We ran DFT-r2SCAN on InSc2Se4 (Cmcm) and found that its average net Bader charge per Sc atom is 1.80 e, its average net Bader charge per In atom is 0.98 e and its average net Bader charge per Se atom is -1.14 e.

When BaLa2WO7 (P21/c) is calculated with DFT-r2SCAN, the bulk modulus B is 104 GPa.

We ran r²SCAN+rVV10 on Ag2Sn3Te4 (C2/m) and found that its Vzz(Ag) is 3.31 ×10²¹ V/m² and its silver electric field gradient (EFG) asymmetry parameter is 0.55.

We ran DFT-r2SCAN on Al3Pd2Ti3 (Pmmm) and found that its per-atom electron population of the occupied Ti(3d) states is 2.9, its occupied Ti 3d band centre relative to EF is -1.68 eV, its per-atom electron population of the occupied Pd(4d) states is 9.2, its occupied Pd 4d band centre relative to EF is -3.83 eV, its per-atom electron population of the occupied Al(3p) states is 2.4 and its occupied Al 3p band centre relative to EF is -3.14 eV.

We ran DFT-r2SCAN on Pd2OF2 (I41/amd) and found that its band gap pressure coefficient is 42.8 meV/GPa, its computed derivative of the band gap with respect to ln V is -2.26 eV, its computed rate of change of the minimum vertical gap with the natural logarithm of volume is -2.24 eV and its bulk modulus under hydrostatic loading is 52.8 GPa.

We ran DFT-HSE06 on Ac4N2Te2Se (C2/m) and found that its computed lowest direct bandgap is 1.62 eV, its bandgap calculated with spin–orbit coupling (SOC) is 1.43 eV and its computed min. direct gap (incl. SOC) is 1.48 eV.

When Bi2In5Mg4 (P-1) is calculated with DFT-r2SCAN, the average Bader volume of Mg is 8.6 Å3, the average Bader volume of In is 33.3 Å3 and the average Bader volume of Bi is 42.3 Å3.

We ran DFT-r2SCAN on Ru2LaGeN (Cmcm) and found that its CIELAB lightness is 77, its a* (CIELAB colour) is 1, its colour coordinate b* is -2 and its C* value in CIELAB color space is 2.